## bare W(110) vs. amorphous Si₃N₄, NH₂ and NH densities 4.3 and 4.3 nm⁻², initial uptake of tetrakis(ethylmethylamido)hafnium after the inhibitor 3-hexyne (100 Pa; a layer with a one-molecule gap in each cell wherever it stays), precursor at 10 Pa
transition-state theory on optB88-vdW//r2SCAN+rVV10 (no better than guessing on published processes) results
remark: r2SCAN+rVV10 missed its lab check on sticking probabilities; first steps on ideal surfaces, not a film's selectivity; one patch of a glass that a learned potential made; the slab has a lower form; this approach missed its lab check on selectivity; uptake on W(110) is rough
log10 of the relative uptake rate on W(110) versus Si₃N₄ at 150 °C: -6.1
log10 of the relative uptake rate on W(110) versus Si₃N₄ at 250 °C: -6.8
log10 of the relative uptake rate on W(110) versus Si₃N₄ at 350 °C: -6.4